monoclinic hafnia, Al$_{\mathrm{Hf}}$-In$_{\mathrm{Hf}}$ associate / HSE06 hybrid DFT (remark: the host may rearrange around Al_Hf–In_Hf(+1); a lower state of Al_Hf–In_Hf(+1) may be missing; the host may rearrange around Al_Hf(+1); the host may rearrange around In_Hf(+1)) / E$_{b}$ (isolated defects minus complex) for Fermi level at the host's own trapped hole's level: 1.41 eV
monoclinic zirconium dioxide, Cl$_{\mathrm{O}}$-Ta$_{\mathrm{Zr}}$ associate / HSE06 hybrid DFT (remark: the host may rearrange around Cl_O(+3)) / E$_{b}$ (isolated defects minus complex) for Cl$_{\mathrm{O}}^{•••}$ + Ta$_{\mathrm{Zr}}^{•}$ ⇌ (Cl$_{\mathrm{O}}$–Ta$_{\mathrm{Zr}}$)$^{••••}$: -0.54 eV
monoclinic ordered Hf$_{0.5}$Zr$_{0.5}$O$_{2}$ in Pc, Sc$_{\mathrm{Hf}}$-Y$_{\mathrm{Zr}}$ associate, ordered alloy structure / r2SCAN meta-GGA (remark: the host may rearrange around Sc_Hf–Y_Zr(+2); the host may rearrange around Sc_Hf(+1); the host may rearrange around Y_Zr(+1)) / E$_{b}$ (isolated defects minus complex) for Sc$_{\mathrm{Hf}}^{•}$ + Y$_{\mathrm{Zr}}^{•}$ ⇌ (Sc$_{\mathrm{Hf}}$–Y$_{\mathrm{Zr}}$)$^{••}$: 0.34 eV
alpha-Al2O3 in R-3c, N on O's site next to a vacancy of Al / HSE06 hybrid DFT (remark: N_O–v_Al(-4) may not be converged; N_O–v_Al can rearrange into a lower defect; v_Al can rearrange into a lower defect) / E$_{b}$ (isolated defects minus complex) for N$_{\mathrm{O}}$′ + V$_{\mathrm{Al}}$′′′ ⇌ (N$_{\mathrm{O}}$–V$_{\mathrm{Al}}$)′′′′: -1.21 eV
beta-gallium(III) oxide, Si$_{\mathrm{Ga}}$-Si$_{\mathrm{Ga}}$ associate / PBE0 / E$_{b}$ (isolated defects minus complex) for Si$_{\mathrm{Ga}}^{•}$ + Si$_{\mathrm{Ga}}^{•}$ ⇌ (Si$_{\mathrm{Ga}}$–Si$_{\mathrm{Ga}}$)$^{••}$: -0.30 eV
silicon (Si), N$_{\mathrm{Si}}$-C$_{\mathrm{i}}$ associate / HSE06 hybrid DFT / E$_{b}$ (isolated defects minus complex) for N$_{\mathrm{Si}}^{•}$ + C$_{\mathrm{i}}^{×}$ ⇌ (N$_{\mathrm{Si}}$–C$_{\mathrm{i}}$)$^{•}$: 3.30 eV / E$_{b}$ (isolated defects minus complex) for N$_{\mathrm{Si}}^{×}$ + C$_{\mathrm{i}}^{×}$ ⇌ (N$_{\mathrm{Si}}$–C$_{\mathrm{i}}$)$^{×}$: 3.33 eV / E$_{b}$ (isolated defects minus complex) for N$_{\mathrm{Si}}$′ + C$_{\mathrm{i}}^{×}$ ⇌ (N$_{\mathrm{Si}}$–C$_{\mathrm{i}}$)′: 3.28 eV
4H-silicon carbide, complex formed by F incorporated on the C sublattice and vanadium incorporated on the Si sublattice / HSE06 hybrid DFT / E$_{b}$ (isolated defects minus complex) for E$_{F}$ = E$_{v}$ + E$_{g}$/2: 1.13 eV / E$_{b}$ (isolated defects minus complex) for n-type limit, E$_{F}$ = E$_{c}$: 1.73 eV / E$_{b}$ (isolated defects minus complex) for neutral pair from neutral constituents: 2.42 eV
bixbyite indium(III) oxide in Ia$\bar{3}$, Mg$_{\mathrm{In}}$-V$_{\mathrm{In}}$ associate / HSE06 hybrid DFT (remark: Mg_In–v_In(+2) can rearrange into a lower defect; the host may rearrange around Mg_In–v_In(+2); the host may rearrange around Mg_In(+1); v_In(+2) can rearrange into a lower defect; the host may rearrange around v_In(+2)) / E$_{b}$ (isolated defects minus complex) for Fermi level at the host's own trapped hole's level: 0.77 eV